DFT results

Formula, Case, Functional, Remark, Result
bare W(110), "bis(tert-butylimido)bis(dimethylamido)molybdenum adsorbed on a full inhibitor layer of ethanol (bound by EtOH → C2H5O* + ½ H2; 6.7 per nm²), 1.48 nm² cell, gas at 10 Pa", transition-state theory on rev-vdW-DF2//r²SCAN+rVV10, not checked against measurements; with estimated vibrations, "common logarithm of the fraction of sites occupied by the intact molecule at equilibrium at 250 °C, disregarding reactions -9.9"
"Cu(100), with half a layer of Cl in fourfold hollows (c(2×2))", "H2 adsorbed, 1.01 nm² cell, gas at 10 Pa", transition-state theory on rev-vdW-DF2//r²SCAN+rVV10, not checked against measurements, "common logarithm of the fraction of sites occupied by the intact molecule at equilibrium at 250 °C, disregarding reactions -6.7"
bare Mo(110) slab, "MoCl5 adsorbed on a full inhibitor layer of C6H6 (bound by C6H6 → C6H5* + ½ H2; 2.6 per nm²), less one molecule per cell,, 1.54 nm² cell, gas at 10 Pa", transition-state theory on rev-vdW-DF2//r²SCAN+rVV10, not checked against measurements; its electronic state is in doubt; with estimated vibrations, "common logarithm of the fraction of sites occupied by the intact molecule at equilibrium at 400 °C, disregarding reactions 0.0"
a-Al₂O₃ (7.2 OH/nm²), "bis(ethylbenzene)molybdenum adsorbed on a full inhibitor layer of ethanol (bound by EtOH + OH* → C2H5O* + H2O; 5.4 per nm²), less one molecule per cell,, 1.11 nm² cell, gas at 10 Pa", transition-state theory on r²SCAN+rVV10, not checked against measurements; crowded by its periodic images; one patch of a glass that a learned potential made; the slab has a lower form; with estimated vibrations, "common logarithm of the fraction of sites occupied by the intact molecule at equilibrium at 250 °C, disregarding reactions -6.2"
amorphous SiO2 with 4.1 OH per nm², "tris(acetylacetonato)ruthenium adsorbed on a full inhibitor layer of bis(dimethylamino)dimethylsilane (bound by SiMe2(NMe2)2 + H* → SiC4H12N* + C2H7N; 2.1 per nm²), 1.45 nm² cell, gas at 10 Pa", transition-state theory on r²SCAN+rVV10, not checked against measurements; crowded by its periodic images; one patch of a glass that a learned potential made; the slab has a lower form; with estimated vibrations, "common logarithm of the fraction of sites occupied by the intact molecule at equilibrium at 250 °C, disregarding reactions -7.6"
amorphous MoO3 with 4.1 OH per nm² (a model of molybdenum's native oxide), "H2O adsorbed on a full inhibitor layer of aniline (bound by aniline + OH* → C6H6N* + H2O; 2.7 per nm²), 1.46 nm² cell, gas at 10 Pa", transition-state theory on optB88-vdW//r²SCAN+rVV10, r2SCAN+rVV10 missed its lab check on layers' densities and losses; one patch of a glass that a learned potential made, "common logarithm of the fraction of sites occupied by the intact molecule at equilibrium at 250 °C, disregarding reactions -7.6"
amorphous Si₃N₄ with 4.3×10¹⁴ cm⁻² NH₂ and 4.3×10¹⁴ cm⁻² NH, "dichlorobis(cyclopentadienyl)hafnium adsorbed on a full inhibitor layer of acetic acid (bound by AcOH + NH2* → C2H3O2* + NH3; 4.3 per nm²), 1.16 nm² cell, gas at 10 Pa", transition-state theory on rev-vdW-DF2//r²SCAN+rVV10, not checked against measurements; one patch of a glass that a learned potential made; the slab has a lower form; with estimated vibrations, "common logarithm of the fraction of sites occupied by the intact molecule at equilibrium at 250 °C, disregarding reactions -7.1"
a-HfO₂ (6.7 OH/nm²), "benzenethiol adsorbed, 1.19 nm² cell, gas at 10 Pa", transition-state theory on HSE06-D3(BJ)//r²SCAN+rVV10, not checked against measurements; one patch of a glass that a learned potential made, "common logarithm of the fraction of sites occupied by the intact molecule at equilibrium at 250 °C, disregarding reactions -2.2"
pristine (100) surface of TiN, "bis(tert-butylimido)bis(dimethylamido)molybdenum adsorbed on a full inhibitor layer of acetylacetone (enol) (bound by Hacac → C5H7O2* + ½ H2; 3.4 per nm²), less one molecule per cell,, 1.78 nm² cell, gas at 10 Pa", transition-state theory on optB88-vdW//r²SCAN+rVV10, not checked against measurements; with estimated vibrations, "common logarithm of the fraction of sites occupied by the intact molecule at equilibrium at 250 °C, disregarding reactions -7.1"
bare Ru(0001) slab, "tetrakis(dimethylamido)hafnium adsorbed on a full inhibitor layer of 2,2,6,6-tetramethyl-3,5-heptanedione (enol) (bound by Hthd → C11H19O2* + ½ H2; 1.9 per nm²), 1.57 nm² cell, gas at 10 Pa", transition-state theory on r²SCAN+rVV10, not checked against measurements; with estimated vibrations, "common logarithm of the fraction of sites occupied by the intact molecule at equilibrium at 250 °C, disregarding reactions -9.5"
pristine (110) surface of NiAl, "Mo(CO)6 adsorbed, 0.92 nm² cell, gas at 10 Pa", transition-state theory on optB88-vdW//r²SCAN+rVV10, not checked against measurements, "common logarithm of the fraction of sites occupied by the intact molecule at equilibrium at 250 °C, disregarding reactions -11.7"